Crystal	System	Theory	Remark	Change in oxygen K-edge X-ray absorption onset energy from that of the same atom without the defect [eV]	Shift of the intensity-weighted mean energy of the O K-edge absorption vs. the same atom with the defect absent [eV]
a-InGaZnO₄ cooled at a rate of 270 × 10¹² K/s	O atom (of a hydroxyl; neighbours Ga at 1.93 Å (which has 4 O), Ga at 2.05 Å (5 O), In at 2.57 Å (5 O); H at 0.982 Å; 0.98 Å from the defect) at interstitial H (charge +1; as a hydroxyl; nearest metals Ga at 2.3 Å, Ga at 2.5 Å, In at 3.2 Å, Ga at 3.4 Å and In at 3.5 Å)	r²SCAN with half a core hole	such values missed their lab check; a learned potential made the glass; includes a lasting rearrangement of the glass	1.72	1.07
amorphous multicomponent oxide with In, Ga and Zn cations in a mole ratio of 1:2:1	O atom (of a hydroxyl; neighbours Ga at 1.92 Å (which has 4 O), Ga at 1.99 Å (5 O); H at 0.981 Å; 0.98 Å from the defect) at interstitial H (charge +1; as a hydroxyl; nearest metals Ga at 2.4 Å, Ga at 2.4 Å, Ga at 2.7 Å, Ga at 2.8 Å and Ga at 3.2 Å)	LAK with a full core hole on r²SCAN geometries	such values missed their lab check; a learned potential made the glass; includes a lasting rearrangement of the glass	0.92	0.79
amorphous multicomponent oxide with In, Ga and Zn cations in a mole ratio of 1:1:2	O atom (neighbours Ga at 1.89 Å (which has 4 O), Zn at 1.97 Å (4 O), Zn at 2.01 Å (4 O), Zn at 2.04 Å (4 O); 2.21 Å from the defect) at an O vacancy (charge +2; the missing O was bonded to 2 Ga and 1 Zn; nearest metals Ga at 1.7 Å, Zn at 1.9 Å, Ga at 1.9 Å, Zn at 3.3 Å and In at 3.3 Å)	r²SCAN with half a core hole	such values missed their lab check; a learned potential made the glass; the structure isn't a minimum in HSE06; includes a lasting rearrangement of the glass	0.87	0.06
amorphous multicomponent oxide with In, Ga and Zn cations in a mole ratio of 3:1:1	O atom (neighbours Ga at 1.85 Å (which has 4 O), In at 2.15 Å (6 O), In at 2.18 Å (6 O); 3.21 Å from the defect) at an O vacancy (charge 0; the missing O was bonded to 2 In and 1 Ga; nearest metals Ga at 1.6 Å, In at 1.9 Å, In at 2.6 Å, In at 3.5 Å and In at 3.7 Å)	r²SCAN with a full core hole	such values missed their lab check; a learned potential made the glass; it may ionize in a larger cell	-0.35	0.13